First-principles data

Compound  Case  Theory  Remark  Stable charge with the Fermi level at the VBM of 4H-SiC [e]  Stable charge with the Fermi level at the CBM of 4H-SiC [e]
interstitial carbon near the 4H-SiC(11-20)/SiO2 interface  0.9 Å into the amorphous SiO2 from interface 1, bonded to 1 C + 2 Si at charge +2, bonded to 1 C + 2 Si at charge -2  r2SCAN  one site in one model; shallow levels aren't counted; includes a wider rearrangement of the stack; the defect moves or rebonds away from this site  1  -2